Task: estimate the SevenNet-0 (machine-learned potential) result for the Sc4Pt2Ag (10-11) surface (space group R-3m) (d_slab = 11.8 Å).
Answer: γ_surf 1.06 J/m^2

Q: What does HISS give for the TiIrCoGe (100) surface (space group I-4m2) (d_slab = 3.8 Å) (remark: doubtful: it includes the strain energy of another functional's geometry)?
A: The γ_surf is 2.39 J/m^2.

Task: estimate the HISS result for the MnFeB2 (010) surface (space group Amm2) (d_slab = 4.3 Å) (remark: doubtful: it includes the strain energy of another functional's geometry).
Answer: γ_surf 2.80 J/m^2

Task: estimate the MACE-MPA-0 (machine-learned potential) result for the ordered In0.5Ga0.5As0.25Sb0.75 (11-20) surface (space group P3m1) (d_slab = 6.6 Å).
Answer: γ_surf 0.31 J/m^2

Q: What does PET-MAD-S 1.6 (machine-learned potential) give for the GeSc2Te4 (100) surface (space group I-4m2) (d_slab = 8.8 Å)?
A: The γ_surf is 0.26 J/m^2.

Q: What does DFT-HSE06 give for the CaNbO3 (100) surface (space group Pnma) (d_slab = 5.6 Å) (remark: doubtful: it includes the strain energy of another functional's geometry)?
A: The γ_surf is 1.17 J/m^2.

Task: estimate the MACE-MPA-0 (machine-learned potential) result for the Ru3CuAl6 (010) surface (space group Amm2) (d_slab = 8.7 Å).
Answer: γ_surf 1.46 J/m^2

Task: estimate the HISS result for the Fe3Ir8 (100) surface (space group C2/m) (d_slab = 12.2 Å) (remark: doubtful: it includes the strain energy of another functional's geometry).
Answer: γ_surf 3.25 J/m^2

Q: What does MACE-MPA-0 (machine-learned potential) give for the Ti3RuZn2 (110) surface (space group P4/mmm) (d_slab = 10.9 Å)?
A: The γ_surf is 1.81 J/m^2.

Task: estimate the DFT-PBEsol result for the Ti6GeSi2 (10-10) surface (space group P-62m) (d_slab = 17.8 Å).
Answer: γ_surf 2.57 J/m^2

Q: What does PET-OMat-S (machine-learned potential) give for the CoPdNi5 (11-20) surface (space group R3m) (d_slab = 5.0 Å)?
A: The γ_surf is 2.12 J/m^2.

Q: What does r2SCAN+SOC give for the ZrPdSi (10-10) surface (space group P-62m) (d_slab = 22.8 Å) (remark: doubtful: it includes the strain energy of another functional's geometry)?
A: The γ_surf is 2.34 J/m^2.